Simulation summary

gaseous B(SiH3)Cl2⁻, doublet, anion of: dichloro(silyl)borane by ωB97X-D3(BJ) → Hirshfeld charge on the B atom -0.19 e, Hirshfeld charge on the silyl ligand -0.29 e, Hirshfeld charge on each Cl atom -0.26 e, Hirshfeld spin population on the B atom 0.57, Hirshfeld spin population on the silyl ligand 0.21, Hirshfeld spin population on each Cl atom 0.11
gaseous BMe2(StBu)⁺, doublet, cation of: (tert-butanethiolato)dimethylborane by ωB97X-D3(BJ) → Hirshfeld charge on the B atom 0.21 e, Hirshfeld charge on each methyl ligand 0.05 e, Hirshfeld charge on the tert-butanethiolato ligand 0.69 e, Hirshfeld spin population on the B atom 0.03, Hirshfeld spin population on each methyl ligand 0.04, Hirshfeld spin population on the tert-butanethiolato ligand 0.90